Calculations on ordered Mg0.25Zn0.75S0.5Te0.25Se0.25 (Pm, no. 6) with SevenNet-0 (machine-learned potential) yield a formation energy of -0.79 eV/atom.
Calculations on HfZn8 (I4/mmm, no. 139) with MACE-MPA-0 (machine-learned potential) yield a formation energy of -0.08 eV/atom.
Calculations on Ti6Pb2O (P-3m1, no. 164) with GGA-PBEsol yield a formation energy of -0.76 eV/atom.
Calculations on LiSrMgSiN3 (C2/m, no. 12) with r²SCAN yield a formation energy of -1.19 eV/atom.
Calculations on Cs10AgAuO4Te2 (I4/mmm, no. 139) with HSE (remark: doubtful: it includes the strain energy of another functional's geometry) yield a formation energy of -1.02 eV/atom.
With r²SCAN, we obtain for KLi2As (Pmmn, no. 59) a formation energy of -0.71 eV/atom.
Calculations on La2AsBi (R-3m, no. 166) with HSE (remark: doubtful: it includes the strain energy of another functional's geometry) yield a formation energy of -1.54 eV/atom.
With MS-PBEl, we obtain for ThPd2Ge2 (I4/mmm, no. 139) (remark: doubtful: it includes the strain energy of another functional's geometry) a formation energy of -0.88 eV/atom.
Calculations on LiVF4 (Cmmm, no. 65) with LDA (remark: doubtful: it includes the strain energy of another functional's geometry) yield a formation energy of -3.04 eV/atom.
With HSE, we obtain for Sc3Te2Se2 (C2/m, no. 12) (remark: doubtful: it includes the strain energy of another functional's geometry) a formation energy of -1.68 eV/atom.
Calculations on a sheet of NbMo2S5Se (Cm) (1 layer) with rev-vdW-DF2 yield a formation energy of -0.96 eV/atom.
Calculations on TiTa4NbGe3 (R3, no. 146) with HSE yield a formation energy of -0.02 eV/atom.